Simulation summary

We ran a hydrogen-like model (on r2SCAN's band mass) on Si at the Mg position (SiMg) in antifluorite Mg₂C (remark: a hydrogen-like estimate) and found that its depth of the defect donor level below the conduction band edge (DD-RSH-CAM functional) is 0.02 eV and its DD-RSH-CAM depth of the defect's deepest level from the nearer band edge is 0.07 eV.

When an interstitial N atom (Nᵢ) in tetragonal ordered Mg₀.₅Cd₀.₅SiAs₂ in I4̄ is calculated with the study of a defect in DD-RSH-CAM (with r2SCAN's lattice and size correction), the depth of the defect donor level below the conduction band edge (DD-RSH-CAM functional) is 1.64 eV, the EA − E_VBM of the defect (DD-RSH-CAM) is 0.88 eV and the DD-RSH-CAM depth of the defect's deepest level from the nearer band edge is 0.88 eV.

We ran the study of a defect in DD-RSH-CAM (with r2SCAN's lattice and size correction) on Be at the B position (BeB) in cristobalite-type BAsO₄ and found that its depth of the defect donor level below the conduction band edge (DD-RSH-CAM functional) is 7.92 eV, its EA − E_VBM of the defect (DD-RSH-CAM) is 3.24 eV and its DD-RSH-CAM depth of the defect's deepest level from the nearer band edge is 3.24 eV.

We ran the study of a defect in DD-RSH-CAM (with r2SCAN's lattice and size correction) on interstitial H in Zn(N3)2 in C2 and found that its depth of the defect donor level below the conduction band edge (DD-RSH-CAM functional) is 3.35 eV, its EA − E_VBM of the defect (DD-RSH-CAM) is 4.02 eV, its DD-RSH-CAM depth of the defect's deepest level from the nearer band edge is 3.35 eV and its E_f(H_i⁺) at the VBM (DD-RSH-CAM, relative to H₂ gas) is -2.24 eV.

We ran the study of a defect in DD-RSH-CAM (in r2SCAN+rVV10's lattice) on the Ge self-interstitial (Geᵢ) in rhombohedral GeAs₂Te₄ in R3̄m and found that its depth of the defect donor level below the conduction band edge (DD-RSH-CAM functional) is 0.03 eV and its DD-RSH-CAM depth of the defect's deepest level from the nearer band edge is 0.04 eV.

We ran the study of a defect in DD-RSH-CAM (with r2SCAN+rVV10's lattice and size correction) on interstitial Cs in CsSrCl3 in Pnma and found that its depth of the defect donor level below the conduction band edge (DD-RSH-CAM functional) is 1.03 eV, its EA − E_VBM of the defect (DD-RSH-CAM) is 8.39 eV and its DD-RSH-CAM depth of the defect's deepest level from the nearer band edge is 1.03 eV.

We ran the study of a defect in DD-RSH-CAM (with r2SCAN+rVV10's lattice and size correction) on Se vacancy in Ge8Te7Se in R3m and found that its depth of the defect donor level below the conduction band edge (DD-RSH-CAM functional) is 0.25 eV and its DD-RSH-CAM depth of the defect's deepest level from the nearer band edge is 0.24 eV.

When Hf on Nb's site in Li4Ta3NbO12 in R3 is calculated with the study of a defect in DD-RSH-CAM (with r2SCAN's lattice and size correction), the depth of the defect donor level below the conduction band edge (DD-RSH-CAM functional) is 4.59 eV, the EA − E_VBM of the defect (DD-RSH-CAM) is 1.90 eV and the DD-RSH-CAM depth of the defect's deepest level from the nearer band edge is 1.90 eV.

We ran the study of a defect in DD-RSH-CAM (with r2SCAN's lattice and size correction) on an interstitial F atom (Fᵢ) in moissanite-6H (SiC) and found that its depth of the defect donor level below the conduction band edge (DD-RSH-CAM functional) is 2.01 eV, its EA − E_VBM of the defect (DD-RSH-CAM) is 1.13 eV and its DD-RSH-CAM depth of the defect's deepest level from the nearer band edge is 1.13 eV.

When an interstitial Pd atom (Pdᵢ) in rhombohedral InZnAsSe in R3m is calculated with the study of a defect in DD-RSH-CAM (with r2SCAN+rVV10's lattice and size correction), the depth of the defect donor level below the conduction band edge (DD-RSH-CAM functional) is 0.83 eV and the DD-RSH-CAM depth of the defect's deepest level from the nearer band edge is 0.46 eV.

When Sn at the Bi position (SnBi) in triclinic Bi₂La₄O₉ in P1 is calculated with the study of a defect in DD-RSH-CAM (with r2SCAN's lattice and size correction), the depth of the defect donor level below the conduction band edge (DD-RSH-CAM functional) is 1.35 eV, the EA − E_VBM of the defect (DD-RSH-CAM) is 3.32 eV and the DD-RSH-CAM depth of the defect's deepest level from the nearer band edge is 1.35 eV.

We ran the study of a defect in DD-RSH-CAM (with r2SCAN's lattice and size correction) on an interstitial Cl atom (Clᵢ) in orthorhombic ZnBi₂O₅ in Pbca and found that its depth of the defect donor level below the conduction band edge (DD-RSH-CAM functional) is 0.26 eV, its EA − E_VBM of the defect (DD-RSH-CAM) is 1.93 eV and its DD-RSH-CAM depth of the defect's deepest level from the nearer band edge is 0.26 eV.